Simulation summary

According to r2SCAN, an O atom (bonded to 2 In and 1 Zn; 3.25 Å from the defect) at interstitial H (charge -1; as H on metal; nearest metals Ga at 1.6 Å, Zn at 2.0 Å, In at 2.7 Å, Zn at 3.0 Å and Zn at 3.3 Å) in amorphous InGaZnO_x (In/Ga/Zn molar ratio 4/2/3) (remark: such values missed their lab check; a learned potential made the glass; usually not the lowest form at this charge) has a quadrupole coupling C_Q of ¹⁷O of -5.62 MHz and a field-gradient asymmetry η of 0.89.
According to ωB97X-D3(BJ), gaseous SnH3Me⁻ (doublet, anion of: trihydrido(methyl)tin) (remark: the ion is at best metastable) has a highest Hirshfeld spin population on one lone H on the central Sn of 0.21 and a Hirshfeld spin population on the methyl ligand of 0.02.
According to r2SCAN, the point defect Os_Si in alpha-quartz silica (net spin 3 μB at charge -1 and 2 μB at charge -2, in a metastable form at charge -1) (remark: such values missed their lab check) has an emission width at 0 K (hole capture at charge -2) of 0.54 eV.
According to rev-vdW-DF2, TiH(NH2) adsorbed on N/Ti-terminated TiN(100) has a N-H bond length within the adsorbate of 1.02 Å.
According to transition-state theory on ωB97M(2)//PBE0-D3(BJ), the gas-phase reaction TiCl3(NEt2) → TiCl3(NHEt) + C2H4 (remark: not checked against measurements) has a log10 of the high-pressure rate constant in s⁻¹ (200 °C) of -18.5, a log10 of the high-pressure rate constant in s⁻¹ (300 °C) of -12.8 and a log10 of the high-pressure rate constant in s⁻¹ (400 °C) of -8.8.
At the rev-vdW-DF2 level, AlCp adsorbed on Al-terminated Al3Ti(110) shows a zero-point energy change on adsorption of 0.03 eV, a net Bader charge on the adsorbate of 0.03 e, a work function change on adsorption (one adsorbate per 1.4 nm²) of -0.48 eV and a highest harmonic wavenumber of the adsorbate of 3150 cm-1.
According to PBEsol, Ru35Al65 with an amorphous structure (melt-quenched) (remark: one sample is partly crystalline; a learned potential made the glass) has a shortest distance from Ru to the nearest Ru of 2.44 Å, a shortest distance from Ru to the nearest Al of 2.35 Å and a shortest distance from Al to the nearest Al of 2.44 Å.
At the ωB97X-D3(BJ) level, gaseous CHF2CF2CH2F⁻ (doublet, in loosely held pieces, anion of: 1,1,2,2,3-pentafluoropropane) (remark: the ion is at best metastable) shows a least positive Hirshfeld charge on one F atom of -0.64 e, a most positive Hirshfeld charge on one F atom of -0.11 e, a lowest Hirshfeld spin population on one F atom of 0.01 and a highest Hirshfeld spin population on one F atom of 0.05.